* monoclinic SiO2 (space group C2), -1.5% strain applied along the [100] axis: GGA-PBEsol static dielectric constant 3.5 [experiment: unstrained SiO2 (amorphous): static permittivity = 3.9 (298 K)]
* monoclinic AlCsS2 (space group C2/c): r²SCAN static dielectric constant 7.0